r2SCAN+rVV10 gives the reaction MoCl5 → MoCl4* + Cl* at a full inhibitor layer of octylphosphonic acid (bound by OctPO3H2 → PC8H18O3* + ½ H2; 5.0 per nm²) on pristine (100) surface of TiN (simulation cell cross-section 1.78 nm²) (remark: an unconfirmed saddle) a transition-state Bader charge of the reacting Ti atom of 1.92 e, a transition-state Bader charge of the reacting Mo atom of 1.73 e and a transition-state Bader charge of the reacting Cl atom of -0.70 e.